Hf6Fe5Rh (C2/m, #12), cobalt substituting for iron (Co_Fe) (site 2 of 3), 1 in 10 | DFT (r2SCAN) | near-Fermi-level density of states (DOS, window half-width ≈ 0.4 eV) 0.474 states/eV per atom | spin polarization P close to the Fermi level 41.01 % | total magnetic moment per cell 3.815 Bohr magnetons | largest local magnetic moment (spin contribution) 1.270 Bohr magnetons
Cu2In2Sb (C2/m, #12) | DFT (PBEsol) | near-Fermi-level density of states (DOS, window half-width ≈ 0.2 eV) 0.354 states/eV per atom
Sc2InN (R-3m, #166), neutral scandium vacancy (V_Sc), 28-atom cell | SCAN+rVV10 | near-Fermi-level density of states (DOS, window half-width ≈ 0.4 eV) 0.483 states/eV per atom
(100)-oriented Rb4OBr2 surface (I4/mmm, #139), 10.8 Å film | hybrid DFT (HSE06) | computed energy band gap 1.78 eV
In6AlP3As4 (Cm), S substituting for As (site 4 of 4), 1 in 12 | AM05 | near-Fermi-level density of states (DOS, window half-width ≈ 0.4 eV) 0.400 states/eV per atom
SbAs3P12 (R3m, #160) | HSE06+D3(BJ) | near-Fermi-level density of states (DOS, window half-width ≈ 0.4 eV) 0.133 states/eV per atom
PuOI (P4/nmm, #129), 2D form, 1 layer | rev-vdW-DF2 | mean nearest-neighbor separation 2.657 angstrom | thickness excluding van der Waals radii 6.045 angstrom | lattice constant a 3.972 angstrom
TiCuAl (I4mm, #107), gold substituting for copper (Au_Cu), 1 in 9 | SevenNet-l3i5 (machine-learned potential) | energy of substitution -0.27 eV
(010)-oriented Fe2Pt3Al surface (Cmmm, #65), 17.5 Å film | vdW-DF-C09 | E_vac − EF 4.79 eV
FeAs2O (Pmc21, #26), neutral oxygen vacancy (V_O), 32-atom cell | HSE03 | computed widest gap in the density of states around EF 0.894 eV | computed energy of the lowest unoccupied state relative to the highest occupied state 0.894 eV | total magnetic moment per cell 0.000 Bohr magnetons | largest local magnetic moment (spin contribution) 3.416 Bohr magnetons
Ge2ZrTiO6 (R3m), Al substituting for Ge (site 2 of 2), 1 in 6 | hybrid DFT (HSE06) | computed widest gap in the density of states around EF 1.550 eV | computed energy of the lowest unoccupied state relative to the highest occupied state 1.550 eV | total magnetic moment per cell 1 Bohr magnetons | largest local magnetic moment (spin contribution) 0.257 Bohr magnetons
Sn4Sb2TeSe (Fmm2, #42), neutral tin vacancy (V_Sn) (next to 2 Sb, 2 Se and 2 Te), 32-atom cell, from the pure elements | DFT (PBEsol) | ΔEf 0.44 eV
ScNi2Pt2Au (Imm2) | hybrid DFT (HSE06) | near-Fermi-level density of states (DOS, window half-width ≈ 0.4 eV) 0.454 states/eV per atom
(001)-oriented Ba2CuP2O8 surface (C2/m, #12), 19.8 Å film | DFT (PBEsol) (remark: not the ground state) | largest local magnetic moment (spin contribution) 0.622 Bohr magnetons
LaY3As4 (Cmmm, #65), neutral lanthanum interstitial (La_i), 32-atom cell, from the pure elements | DFT (r2SCAN) | ΔEf 3.54 eV
B2 IrAl (Pm-3m, #221), lithium substituting for iridium (Li_Ir), 1 in 16 | hybrid DFT (HSE06) | energy of substitution 1.02 eV
CaNi2 (P63/mmc, #194), neutral carbon interstitial (C_i), 36-atom cell | DFT-LDA (remark: doubtful: the average over energy may be far from the value at the Fermi level itself, and can even change the other way) | near-Fermi-level density of states (DOS, window half-width ≈ 0.4 eV) 0.857 states/eV per atom
MgSc6In (P4/mmm, #123), cadmium substituting for scandium (Cd_Sc) (next to 2 In, 2 Mg and 8 Sc), 1 in 24 | DFT (r2SCAN) | lattice constant a 4.534 angstrom | unit cell dimension c 9.169 angstrom | average distance from the dopant site to its 12 nearest neighbors 3.190 angstrom | change in cell volume per atom -0.437 %
(11-20)-oriented Sc4Pd2NiZn surface (R-3m, #166), 6.9 Å film | PET-OMat-S (machine-learned potential) | surface energy 1.11 J/m^2
TaWSe2Te2 (P3m1, #156), neutral selenium on the tellurium site (Se_Te) (site 4 of 4), 36-atom cell | hybrid DFT (HSE06) | near-Fermi-level density of states (DOS, window half-width ≈ 0.4 eV) 0.332 states/eV per atom
Hf2GaAs3 (P-4m2, #115), aluminum substituting for gallium (Al_Ga), 1 in 8 | r2SCAN+SOC | near-Fermi-level density of states (DOS, window half-width ≈ 0.4 eV) 0.332 states/eV per atom
Ta3NbCo2Si4 (C2, #5) | DFT (r2SCAN) | polycrystalline transverse sound velocity 3.737 km/s | θD from elastic constants 513.9 K
BaMgAuSi2 (F222, #22) | DFT (r2SCAN) | lattice constant a 6.358 angstrom | b-axis length 6.361 angstrom | unit cell dimension c 10.85 angstrom | density ρ 6.277 g/cm3 | mean nearest-neighbor separation 2.734 angstrom | average nearest-neighbor distance around Si (CN = 5) 2.647 angstrom
MnNiSn (F-43m), (110) surface, 4.1 Å film | PBEsol+DMFT | max. long-lived d moment (PM state) 3.869 Bohr magnetons | max. instantaneous d moment 3.955 Bohr magnetons